First-principles data

| Compound | Symmetry | Case | Functional | Result |
|---|---|---|---|---|
| cubic ferric fluoride | Fd-3m | neutral Fe vacancy defect, in the iron-rich limit | r²SCAN+U | formation energy 12.59 eV |
| W | Pm-3n | dilute Cr solute | DFT-PBEsol | heat of solution of Cr on W's site 0.27 eV; heat of solution of Cr on W's site at saturation 0.27 eV; change of volume by one atom of Cr on W's site -4.3 Å³ |
| LaTaO4 | Cmc21 | - | the study of doping limits (r²SCAN, against HSE06's band edges) | p-type doping limit above the valence-band top 1.66 eV |
| orthorhombic PtS2Y4 | Cmcm | - | r²SCAN+rVV10 | shear modulus 45 GPa; Young's modulus 116 GPa |
| NaNbO3 | Pmc21 | (100) surface | r²SCAN+rVV10 | surface energy 1.02 J/m2 |
| monoclinic S2SeZr | P21/m | - | DFT-HSE06 | calculated least direct gap 1.25 eV; calculated band gap with spin-orbit coupling 1.14 eV |
| Ta11WSi24 | C2 | (11-2) surface | DFT-r2SCAN | surface energy 2.10 J/m2 |
| rhombohedral AsCuGeTe | R3m | N in an interstitial position | r²SCAN+rVV10 | binding energy of one added N atom -1.33 eV; volume that one added N atom takes up 7.7 Å³; change of the cell's net moment with one N atom added 0.00 μB |